diffusion Monte Carlo on cohesion (with LDA's fixed nodes, against r²SCAN) predicts that α-CaH2 has a change in cohesive energy on going from DFT to diffusion QMC of -0.07 eV atom⁻¹.
diffusion Monte Carlo on cohesion (with LDA's fixed nodes, against r²SCAN+rVV10) gives pyrazine (C4H4N2) a change in cohesive energy on going from DFT to diffusion QMC of -0.02 eV atom⁻¹.
diffusion Monte Carlo on cohesion (with LDA's fixed nodes, against r²SCAN) gives CaSO4 in P6222 a change in cohesive energy on going from DFT to diffusion QMC of -0.09 eV atom⁻¹.
diffusion Monte Carlo on cohesion (with LDA's fixed nodes, against r²SCAN+rVV10) predicts that β-Zr2N2S has a change in cohesive energy on going from DFT to diffusion QMC of -0.04 eV atom⁻¹.